At the optB88-vdW level, trigonal C2 Mo3 N2 Ti1 [P-3m1, #164] shows an average DOS within approximately ±0.4 eV of the Fermi level of 0.375 states/eV per atom.
At the DFT (PBEsol) level, thiospinel LiTi2S4 (remark: doubtful) shows an average DOS within approximately ±0.4 eV of the Fermi level of 0.483 states/eV per atom.
According to DFT (PBE), rhombohedral H4 Hf1 V1 [R-3m, #166] (remark: doubtful) has an average DOS within approximately ±0.4 eV of the Fermi level of 0.438 states/eV per atom and a largest local spin magnetic moment μ_spin of 1.220 Bohr magnetons.
According to r2SCAN+D3(BJ), Lu replacing Hf in 1T-hafnium ditelluride (x_Lu = 25%) has an average DOS within approximately ±0.4 eV of the Fermi level of 0.227 states/eV per atom.
According to DFT (r2SCAN), Al replacing Ni in epsilon-FeSi-type nickel monosilicide (x_Al = 25%) has an average DOS within approximately ±0.4 eV of the Fermi level of 0.372 states/eV per atom.
According to DFT (r2SCAN), In replacing Si (site 2 of 3) in trigonal C2 Si1 Ta1 [P3m1, #156] (1 of 12 replaced) has an average DOS within approximately ±0.4 eV of the Fermi level of 0.202 states/eV per atom.
At the optB88-vdW level, monoclinic Mo4 Nb1 S12 Zr1 [Cm, #8] shows an average DOS within approximately ±0.4 eV of the Fermi level of 0.445 states/eV per atom and an enthalpy of mixing ΔH_mix from the Cm end members NbMo2S6 and ZrMo2S6 of 2.815 meV atom⁻¹.
According to DFT (r2SCAN), orthorhombic Nb3 O8 Ta1 [Cmmm, #65] has an average DOS within approximately ±0.4 eV of the Fermi level of 0.345 states/eV per atom.
At the DFT-LDA level, a neutral B interstitial in C15b ZrCu5 (24-atom supercell) shows an average DOS within approximately ±0.4 eV of the Fermi level of 0.392 states/eV per atom.
According to DFT (PBE), Au substituting for Os in B2 TiOs [Pm-3m] (1 in 16) has an average DOS within approximately ±0.4 eV of the Fermi level of 0.347 states/eV per atom.
According to DFT (PBEsol), a neutral Pd vacancy (site 1 of 2) in D022 NbPd3 (36-atom supercell) has an average DOS within approximately ±0.4 eV of the Fermi level of 0.509 states/eV per atom.
At the DFT (r2SCAN) level, Bi replacing Ta in hexagonal S4 Ta1 W1 [P-6m2, #187] (1 of 4 replaced) shows an average DOS within approximately ±0.4 eV of the Fermi level of 0.200 states/eV per atom.